Calculated properties

calcium hafnium iridium oxide (Ca<sub>24</sub>Hf<sub>3</sub>IrO<sub>32</sub>) (space group Pm-3m) / DFT (r2SCAN) / density 4.26 g/cm³ / energy above competing phases 15 meV/atom / cohesive energy 5.99 eV/atom
Sc-Pt compound Sc<sub>2</sub>Pt (space group Pnma) / DFT (r2SCAN) / density 7.76 g/cm³ / energy above competing phases -57 meV/atom / cohesive energy 5.62 eV/atom / states at Fermi level 0.96 per eV per atom
barium calcium tin oxide (Ba<sub>9</sub>Ca<sub>17</sub>SnO<sub>27</sub>) (space group P3m1), without spin polarization / r2SCAN0 / density 4.73 g/cm³
YCrO3 (space group Pnma) / r2SCAN+rVV10 / density 5.80 g/cm³ / energy above competing phases -73 meV/atom / cohesive energy 6.61 eV/atom; vs experiment: density = 5780 kg/m³, or 5.78 g/cm³
rock-salt LaS (space group Fm-3m) / DFT (r2SCAN) / density 5.56 g/cm³ / cohesive energy 5.88 eV/atom / states at Fermi level 0.586 per eV per atom; vs experiment: density = 5.75 g/cm³ (293 K), cohesive energy = 281.16 kcal/mol
CrSiTe<sub>3</sub> (space group R-3) / r2SCAN+rVV10 / density 5.50 g/cm³ / energy above competing phases -51 meV/atom / cohesive energy 3.54 eV/atom; vs experiment: density = 5.621 g/cm³ (hexagonal, calculated from X-ray cell)
monoclinic Ga<sub>2</sub>S<sub>3</sub> (space group Cc) / r2SCAN+rVV10 / density 3.65 g/cm³ / cohesive energy 3.87 eV/atom; vs experiment: density = 3.65 g/cm³ (298 K), cohesive energy = 3.92 eV per atom (heats of formation)
aluminum vanadium oxide (Al<sub>2</sub>VO<sub>5</sub>) (space group Cmcm) / r2SCAN+U+rVV10 / density 3.85 g/cm³ / energy above competing phases 54 meV/atom
spinel MnFe<sub>2</sub>O<sub>4</sub> / r2SCAN+U+rVV10 / density 4.97 g/cm³ / energy above competing phases -35 meV/atom; vs experiment: density = 4.99 g/cm³ (jacobsite, X-ray density)
chalcopyrite CuAlTe<sub>2</sub> / DFT (r2SCAN) / density 5.24 g/cm³ / energy above competing phases -37 meV/atom / cohesive energy 3.43 eV/atom; vs experiment: density = 5.5 g/cm³ (chalcopyrite)
platinum indium sulfide (PtIn<sub>31</sub>S<sub>32</sub>) (space group P1) / DFT (r2SCAN) / density 5.14 g/cm³ / energy above competing phases 52 meV/atom / cohesive energy 3.39 eV/atom
zinc beryllium telluride (Zn<sub>3</sub>BeTe<sub>4</sub>) (space group I-42m) / r2SCAN+rVV10 / density 5.59 g/cm³ / energy above competing phases 6 meV/atom / cohesive energy 2.88 eV/atom
silver copper indium sulfide (AgCuIn<sub>2</sub>S<sub>4</sub>) (space group I-4) / DFT (r2SCAN) / density 4.81 g/cm³ / energy above competing phases 6 meV/atom / cohesive energy 3.52 eV/atom
Ba<sub>2</sub>AsO<sub>3</sub>N (space group Pnma) / DFT (r2SCAN) / density 5.63 g/cm³ / energy above competing phases 29 meV/atom / cohesive energy 4.94 eV/atom
calcite-type ScBO<sub>3</sub> (space group R-3c) / r2SCAN+U / density 3.44 g/cm³ / energy above competing phases -18 meV/atom; vs experiment: density = 3.45 g/cm³ (calcite type)
Mg2IrO4 (space group C2221) / DFT (r2SCAN) / density 6.62 g/cm³ / energy above competing phases 75 meV/atom / cohesive energy 5.16 eV/atom